[DFT (PBEsol)] ruthenium (Ru) (#194), zirconium atoms randomly occupying ruthenium lattice sites, 12.0 defects per 100 lattice sites: closest Zr···Zr contact = 2.77 angstrom, closest Zr···Ru contact = 2.56 angstrom, closest Ru···Ru contact = 2.53 angstrom